First-principles data

* ScGaTe2Se (Cmc21): r2SCAN+rVV10 cell volume per atom 29.0 Å³/atom
* MnO$_{5}$PbZr (R$\bar{3}$): r2SCAN+U+rVV10 cell volume per atom 12.2 Å³/atom
* GaO$_{2}$Sr$_{3}$ (P$\bar{6}$m2): DFT (r2SCAN) cell volume per atom 21.4 Å³/atom
* CO$_{6}$PtSn (Pmn2$_{1}$), no spin: r2SCAN+rVV10 cell volume per atom 12.0 Å³/atom
* LiRh$_{4}$Sb$_{3}$TeV$_{3}$ (P$\bar{4}$3m): DFT (r2SCAN) cell volume per atom 18.5 Å³/atom
* In$_{3}$O$_{6}$Sc (Ia$\bar{3}$): DFT (r2SCAN) cell volume per atom 12.8 Å³/atom
* CoMg$_{3}$NiV (F$\bar{4}$3m): DFT (r2SCAN) cell volume per atom 15.5 Å³/atom
* Co3Si5 (C2/m): DFT (r2SCAN) cell volume per atom 11.9 Å³/atom
* ordered Sn$_{0.25}$Ge$_{0.25}$Si$_{0.5}$ (Cmcm): DFT (r2SCAN) cell volume per atom 22.6 Å³/atom
* Ni$_{3}$W (Cm): DFT (r2SCAN) cell volume per atom 11.6 Å³/atom
* MgAuInS2 (P21/m): r2SCAN+rVV10 cell volume per atom 20.6 Å³/atom
* MgCo3Zn2 (C2/m): DFT (r2SCAN) cell volume per atom 13.4 Å³/atom